Simulation summary

Within r²SCAN, Ag2Te4O11 in P-1 is found to have a rate of change of the band gap with pressure of 35.6 meV/GPa, a computed band-gap deformation potential dE_g/d ln V of -3.16 eV, a computed direct band gap deformation potential ∂Eg,dir/∂ln V of -2.59 eV and a bulk modulus −V(∂P/∂V) of 88.9 GPa.